Compound, Symmetry, System, Method, Remark, Result
tetragonal La4Si2O7Se3, I4_1/amd, hole trapped by its own lattice distortion, r2SCAN, -, stabilisation energy of the self-trapped state 0.52 eV; level energy relative to the VBM (E − E_VBM) 1.26 eV; strain energy of the distorted lattice 0.74 eV
monoclinic lanthanum diselenide, P2_1/c, hole trapped by its own lattice distortion, r2SCAN+rVV10, no self-trapped carrier was found, stabilisation energy of the self-trapped state 0.00 eV